Q: What does r2SCAN+rVV10 on rescaled r2SCAN geometries give for interstitial Cl in Ti2CN (space group I41/amd) (most stable site, Cl taken from HCl with release of H2) (remark: not checked against measurements; the lowest interstitial has a host atom off its site, which may take a high barrier to reach; in the undisturbed crystal it would dissolve less, bind to vacancies much more strongly and perhaps move faster; the small cell strains the interstitial, raising its energy)?
A: The heat of solution without zero-point correction is 7.50 eV and the ΔE_sol (with r2SCAN ZPE correction) is 7.52 eV.

Task: estimate the RPBE on r2SCAN geometries result for Ge on Al's site in Ni2Al3 (space group P-3m1) (the lowest of the inequivalent sites, rich limits set by the pure elements or spontaneous vacancies, ignoring other compounds) (remark: not checked against measurements).
Answer: Ge impurity formation energy in the Ni-rich limit, referenced to bulk Ge -0.53 eV and Ge impurity formation energy in the Al-rich limit, referenced to bulk Ge 0.47 eV

Q: What does r²SCAN give for an extra Ti atom in organosilicate glass (SiCOH) with two methyl groups to three Si (charge +1, Fermi level at mid-gap, mean over cells' lowest sites) (remark: not checked against measurements; the glass is a bond-switching model)?
A: The solution energy relative to bulk Ti is 1.37 eV and the E_sol (ref. free Ti atom) is -3.27 eV.

Q: What does HSE06 on r2SCAN geometries give for an extra Sb atom in organosilicate glass (SiCOH) with one methyl group to three Si (charge -1, Fermi level at mid-gap, mean over cells' lowest sites) (remark: not checked against measurements; the glass is a bond-switching model)?
A: The E_sol (ref. free Sb atom) is 1.68 eV.

Task: estimate the r²SCAN result for I trapped at a vacancy of C in TiC (space group Fm-3m) (I next to 6 Ti and 12 C, including the vacancy's formation, I taken from I2 gas, removed C referred to the pure element) (remark: not checked against measurements; the small cell strains the trapped impurity, raising its energy).
Answer: heat of solution without zero-point correction 6.61 eV and E_sol (with ZPE) 6.64 eV

Q: What does PBEsol on r2SCAN geometries give for an Rh atom inserted into amorphous Si2N2O (total charge +3, E_F halfway between the band edges, sample mean over cells with the metal at each cell's lowest-energy site) (remark: not checked against measurements; a learned potential made the glass; the guest binds to a flaw of the glass in some cells)?
A: The solution energy relative to bulk Rh is 7.39 eV and the E_sol (ref. free Rh atom) is 0.72 eV.

Q: What does PBEsol on r2SCAN geometries give for an interstitial vanadium atom in Mo2N (space group I4_1/amd, #141) (remark: not checked against measurements; the host's order may not be its lowest; the perfect host can distort, which makes this less sure)?
A: The solution energy of V relative to bulk V is 4.86 eV.

Q: What does PBEsol on rescaled r2SCAN geometries give for Cl bound to the Ti vacancy in AlTiN2 (space group I4_1/amd, #141) (Cl next to 6 N and 3 Ti and 1 Al, one Al atom moved from its own site to a site of Ti, including the vacancy's formation, Cl taken from HCl with release of H2, removed Ti referred to the pure element) (remark: not checked against measurements)?
A: The heat of solution without zero-point correction is 9.14 eV and the ΔE_sol (with r2SCAN ZPE correction) is 9.16 eV.

Q: What does optB86b-vdW on r2SCAN geometries give for a silicon substitutional on gold (Si_Au) in Al2Au (space group Fm-3m, #225) (element-rich limits at μ_i = μ_i(pure element) or where a vacancy formation energy reaches zero, other compounds neglected) (remark: not checked against measurements)?
A: The Si impurity formation energy in the Au-rich limit, referenced to bulk Si is 1.48 eV and the Si impurity formation energy in the Al-rich limit, referenced to bulk Si is 0.16 eV.

Task: estimate the HSE06 on r2SCAN geometries result for an Mo atom inserted into amorphous TeO2 (total charge +6, E_F halfway between the band edges, sample mean over cells with the metal at each cell's lowest-energy site) (remark: not checked against measurements; a learned potential made the glass).
Answer: E_sol (ref. free Mo atom) -5.88 eV

Q: What does RPBE on rescaled r2SCAN geometries give for Cl bound to the N vacancy in Nb2N (space group P-31m, #162) (energetically preferred N site, Cl adjacent to 6 Nb, includes forming the vacancy, Cl2 gas as the chlorine source, removed atom going to pure nitrogen) (remark: not checked against measurements)?
A: The heat of solution without zero-point correction is 4.94 eV and the ΔE_sol (with r2SCAN ZPE correction) is 4.99 eV.

Q: What does RPBE on r2SCAN geometries give for an interstitial tin atom (Sn_i) in Ta2C (space group P-3m1, #164) (remark: not checked against measurements)?
A: The solution energy of Sn relative to bulk Sn is 8.67 eV.

Task: estimate the PBEsol on r2SCAN geometries result for an interstitial indium atom (In_i) in V2N (space group P-31m, #162) (remark: not checked against measurements).
Answer: solution energy of In relative to bulk In 7.63 eV

Task: estimate the PBEsol on r2SCAN geometries result for a beryllium substitutional on nickel (Be_Ni) in AlNi (space group Pm-3m, #221) (remark: not checked against measurements).
Answer: solution energy of Be relative to bulk Be and bulk Ni 1.39 eV

Q: What does r²SCAN give for an interstitial bromine atom (Br_i) in TaC (space group Fm-3m, #225) (most stable site: Br substituting for C with the C atom pushed out, Br with 6 C and 6 Ta neighbours, C atoms relaxed off their lattice sites, relative to gaseous Br2) (remark: not checked against measurements; the small cell strains the interstitial, raising its energy)?
A: The heat of solution without zero-point correction is 10.45 eV and the E_sol (with ZPE) is 10.48 eV.

Q: What does PBE0-D3(BJ) on r2SCAN+rVV10 geometries give for one HF molecule in bond-switching model of amorphous SiO2 at normal density (lowest-energy site in one cell, centered 2.6 Å from the nearest atom of the pristine glass, shortest contact H–O 1.66 Å) (remark: not checked against measurements; the glass is a bond-switching model)?
A: The E_sol (vs. free gas, < 0 if bound) is -0.50 eV.

Q: What does PBEsol on r2SCAN geometries give for a rhenium substitutional on titanium (Re_Ti) in TiN (space group Fm-3m, #225) (element-rich limits at μ_i = μ_i(pure element) or where a vacancy formation energy reaches zero, other compounds neglected) (remark: not checked against measurements)?
A: The Re impurity formation energy in the Ti-rich limit, referenced to bulk Re is 3.52 eV and the Re impurity formation energy in the N-rich limit, referenced to bulk Re is 0.98 eV.

Task: estimate the PBEsol on r2SCAN geometries result for an interstitial molybdenum atom (Mo_i) in NiSi2 (space group Fm-3m, #225) (remark: not checked against measurements).
Answer: solution energy of Mo relative to bulk Mo -0.03 eV

Task: estimate the RPBE on r2SCAN geometries result for Zn on C's site in V2AlC (space group P63/mmc) (remark: not checked against measurements).
Answer: solution energy of Zn relative to bulk Zn and diamond 5.72 eV

Task: estimate the r2SCAN+rVV10 on rescaled r2SCAN geometries result for P trapped at a vacancy of Al in RhAl (space group Pm-3m) (P next to 8 Rh and 6 Al, including the vacancy's formation, P taken from P2 gas, removed Al referred to the pure element) (remark: not checked against measurements).
Answer: heat of solution without zero-point correction 1.62 eV and ΔE_sol (with r2SCAN ZPE correction) 1.64 eV

Task: estimate the r2SCAN+rVV10 on rescaled r2SCAN geometries result for interstitial F in PtAl2 (space group Fm-3m) (most stable site, F next to 2 Al, host Pt displaced off the lattice sites, F taken from HF with release of H2) (remark: not checked against measurements; the lowest interstitial has a host atom off its site, which may take a high barrier to reach; in the undisturbed crystal it would dissolve less, bind to vacancies more strongly and perhaps move faster).
Answer: heat of solution without zero-point correction 0.36 eV and ΔE_sol (with r2SCAN ZPE correction) 0.30 eV

Q: What does PBEsol on r2SCAN geometries give for an iron substitutional on molybdenum (Fe_Mo) in MoSi2 (space group I4/mmm, #139) (element-rich limits at μ_i = μ_i(pure element) or where a vacancy formation energy reaches zero, other compounds neglected) (remark: not checked against measurements; may not be converged with the cell's size)?
A: The Fe impurity formation energy in the Mo-rich limit, referenced to bulk Fe is 1.34 eV and the Fe impurity formation energy in the Si-rich limit, referenced to bulk Fe is -0.46 eV.

Task: estimate the optB86b-vdW on r2SCAN geometries result for a zinc substitutional on vanadium (Zn_V) in VN (space group P-6m2, #187) (remark: not checked against measurements; a structure wasn't relaxed in its final electronic state).
Answer: solution energy of Zn relative to bulk Zn and bulk V 4.80 eV

Task: estimate the RPBE on r2SCAN geometries result for an interstitial rhenium atom (Re_i) in MoN (space group Pnma, #62) (remark: not checked against measurements; the perfect host can distort, which makes this less sure).
Answer: solution energy of Re relative to bulk Re 7.61 eV

Task: estimate the RPBE on r2SCAN geometries result for a manganese substitutional on aluminum (Mn_Al) in AlMo3 (space group Pm-3n, #223) (remark: not checked against measurements).
Answer: solution energy of Mn relative to bulk Mn and bulk Al 1.26 eV

Task: estimate the PBEsol on r2SCAN geometries result for an Ta atom inserted into amorphous Al2O3 (total charge +2, E_F halfway between the band edges, sample mean over cells with the metal at each cell's lowest-energy site) (remark: not checked against measurements; a learned potential made the glass).
Answer: solution energy relative to bulk Ta 1.61 eV and E_sol (ref. free Ta atom) -7.32 eV

Task: estimate the r²SCAN result for an interstitial argon atom (Ar_i) in Ti5Si3 (space group P6_3/mcm, #193) (lowest-energy site, Ar coordinated by 6 Ti, relative to Ar gas) (remark: not checked against measurements).
Answer: heat of solution without zero-point correction 4.86 eV and E_sol (with ZPE) 4.90 eV

Task: estimate the optB86b-vdW on r2SCAN geometries result for a germanium substitutional on zirconium (Ge_Zr) in ZrN (space group Fm-3m, #225) (remark: not checked against measurements).
Answer: solution energy of Ge relative to bulk Ge and bulk Zr 5.28 eV

Task: estimate the RPBE on r2SCAN geometries result for a magnesium substitutional on aluminum (Mg_Al) in Al3Ru2 (space group I4/mmm, #139) (most favorable crystallographically distinct site) (remark: not checked against measurements).
Answer: solution energy of Mg relative to bulk Mg and bulk Al 1.33 eV

Task: estimate the optB86b-vdW on r2SCAN geometries result for a rhodium substitutional on nitrogen (Rh_N) in WN (space group Pm-3m, #221) (element-rich limits at μ_i = μ_i(pure element) or where a vacancy formation energy reaches zero, other compounds neglected) (remark: not checked against measurements).
Answer: Rh impurity formation energy in the W-rich limit, referenced to bulk Rh 2.72 eV and Rh impurity formation energy in the N-rich limit, referenced to bulk Rh 3.80 eV

Task: estimate the RPBE on r2SCAN geometries result for a titanium substitutional on silicon (Ti_Si) in NbSi2 (space group P6_222, #180) (remark: not checked against measurements).
Answer: solution energy of Ti relative to bulk Ti and bulk Si 0.98 eV

Q: What does optB86b-vdW on r2SCAN geometries give for a sodium substitutional on aluminum (Na_Al) in AlTa2C (space group P6_3/mmc, #194) (remark: not checked against measurements)?
A: The solution energy of Na relative to bulk Na and bulk Al is 2.75 eV.